Task: estimate the r2SCAN+rVV10 result for ZnInAsTe in R3m (300 K).
Answer: lattice thermal conductivity 12 W/(m K), isotopically pure lattice thermal conductivity 13 W/(m K), lattice thermal conductivity in 100 nm grains 5.2 W/(m K), lattice thermal diffusivity 8.8 mm²/s, isochoric heat capacity 1.41 MJ/(m³ K) and heat capacity weighted anharmonic linewidth percent of frequency 1.6